First-principles data

DFT (PBE) run on TiSnPb2O6 in Pmm2 finished: longest Ti bond length in the first coordination shell = 1.736 angstrom